Computed values

LiGaF4 (Cmmm) | r2SCAN meta-GGA | E_form -3.00 eV/atom
C7H5FN2S (P21/c) | r2SCAN meta-GGA | r2SCAN band gap without spin-orbit coupling 3.50 eV
CuGdSrTe2S (Cmcm) | r2SCAN+rVV10 shifted to the HSE06 gap | index of refraction along a at a wavelength of 589 nm 2.95 | real part of the refractive index for E ∥ b at 589 nm 3.29 | refractive index along the c axis at 589 nm 3.13
MnW4V5 (P4/mmm) | r2SCAN meta-GGA | ωp 5.67 eV | RMS Fermi velocity 5.15 ×10⁵ m/s | bulk resistivity × electron mean free path 8.72 ×10⁻¹⁶ Ω m² | lowest free-carrier plasma energy 4.20 eV | ωp,max 6.28 eV | figure of merit ρλ along the optimal transport axis 7.04 ×10⁻¹⁶ Ω m²
Li2NdErSe4 (P2/m) | HSE06 hybrid DFT (remark: 4f levels left out) | calculated minimum vertical gap between the valence and conduction bands 2.22 eV
BiSF (P3m1) | r2SCAN+rVV10 | 6s orbital population per Bi atom (occupied states) 1.9 | barycentre of the filled part of the Bi 6s band referenced to the valence band edge Ev -9.18 eV | 6p orbital population per Bi atom (occupied states) 1.6 | barycentre of the filled part of the Bi 6p band referenced to the valence band edge Ev -3.21 eV | 3p orbital population per S atom (occupied states) 4.6 | barycentre of the filled part of the S 3p band referenced to the valence band edge Ev -1.57 eV
Sn4Fe2La3 (C2/m) | r2SCAN meta-GGA | La 5d PDOS at EF (states/eV/La atom) 0.61 | La 4f PDOS at EF (states/eV/La atom) 0.058 | Fe 3d PDOS at EF (states/eV/Fe atom) 0.84 | Sn 5s PDOS at EF (states/eV/Sn atom) 0.017 | Sn 5p PDOS at EF (states/eV/Sn atom) 0.18
Sn5As4S (I4/mmm) | r2SCAN meta-GGA | intensity reflection coefficient at 450 nm 71 % | intensity reflection coefficient at 550 nm 71 % | intensity reflection coefficient at 633 nm 66 % | intensity reflection coefficient at 650 nm 64 %